Computed values

When an O atom (bonded to 1 In and 2 Ga; 2.91 Å from the defect) at an O vacancy (charge 0; the missing O was bonded to 2 In and 1 Ga; nearest metals Ga at 1.4 Å, In at 2.1 Å, In at 2.5 Å, Ga at 2.9 Å and Ga at 3.3 Å) in amorphous oxide of In and Ga in the atomic ratio 1:2 is calculated with r2SCAN meta-GGA (remark: not checked against measurements; a learned potential made the glass; with the core hole its sign may differ), the initial-state O 1s binding-energy shift (relative to its element's mean in the defect-free film) is 0.10 eV and the initial-state O 1s binding-energy shift (relative to the same atom without the defect) is 0.43 eV.
When Rh_3 cluster on the clean m-ZrO$_{2}$($\bar{1}$11) surface (unreacted adsorbed state) is calculated with rev-vdW-DF2 (remark: the same calculation in r2SCAN+rVV10 missed its lab check), the energy of the heaped or upright form less the flat-lying form is 0.10 eV.
When a substitutional ruthenium impurity at the titanium site ($\mathrm{Ru_{Ti}}$) in tetragonal strontium titanate [I4/mcm] (charge +1, spin 3/2, about C1 symmetry, nucleus: O with 1 Ru at 1.94 Å, 1 Ti at 2.01 Å and 2 Sr at 2.67 to 2.74 Å, 1.94 Å from the atom with the most spin) is calculated with DD-PBE0 on HSE06 geometries (remark: some of the distortion may be the host's own), the isotropic ¹⁷O hyperfine coupling a is -1.95 MHz, the axial ¹⁷O hyperfine coupling b (A∥ = a + 2b) is 3.79 MHz, the quadrupole coupling eQVzz/h of ¹⁷O is -4.06 MHz and the net spin on the atom (in its Voronoi cell) is 0.132 electrons.
When the bond-breaking step Al(C$_{2}$H$_{5}$)Cl* → AlCl* + C$_{2}$H$_{5}$* on η2-CuAl(001) (b < c < a) terminated in Al/Cu is calculated with r²SCAN+rVV10//rev-vdW-DF2 (remark: this method puts whole depositions too far uphill), the reaction energy (each species adsorbed separately) is 0.13 eV.
We ran r²SCAN+rVV10 on wurtzite-structure Zn$_{0.67}$Mg$_{0.33}$O with 4.17% cation-site occupancy by lanthanum and 2.08% charge-compensating metal-site vacancies (zero stress, one Zn$_{29}$Mg$_{16}$La$_{2}$O$_{48}$ SQS supercell, coherent switching path through the planar layered-hexagonal structure) (remark: this method missed its lab check; real films switch at far lower fields) and found that its intrinsic coercive field from the path's steepest slope (forward) is 9.3 MV/cm and its intrinsic coercive field from the path's steepest slope (backward) is 9.8 MV/cm.
We ran LAK on r²SCAN geometries on an O atom (bonded to 1 In and 2 Ga at 1.85 to 2.07 Å) in amorphous 1:2:1 indium-gallium-zinc oxide (no defects, quench #6) (remark: such values missed their lab check; a learned potential made the glass) and found that its quadrupole coupling C_Q of ¹⁷O is 5.42 MHz.
We ran r²SCAN+rVV10 on a loss peak (mostly the O-H stretch of weakly hydrogen-bonded OH bonded to Si) in the infrared difference spectrum (after less before, reacting groups only, field normal to the surface, 20 cm-1 line width) of the step O-HfCl3* + N2H4 → O-HfCl2(NHNH2)* + HCl (earlier: HfCl4 binds at O-H and loses Cl as HCl) on (101) surface of α-cristobalite SiO$_{2}$ with 4.9 Q³ silanols/nm² (1.6 nm² surface cell) (remark: not checked against measurements; the product may have lower forms) and found that its infrared intensity lost (per cell, as that of one line of the same height) is 81 km/mol.
When an adlayer of dmap on Al/Cu-terminated θ-CuAl2(101) (1.41 nm² cell, dmap: 1-dimethylamino-2-propoxide) is calculated with rev-vdW-DF2, the work function (0.7 per nm²) is 3.44 eV, the mean Bader charge per adsorbate (0.7 per nm²) is -0.99 e, the work function (1.4 per nm²) is 2.68 eV, the mean Bader charge per adsorbate (1.4 per nm²) is -1.06 e, the work function (2.1 per nm²) is 2.68 eV and the mean Bader charge per adsorbate (2.1 per nm²) is -0.99 e.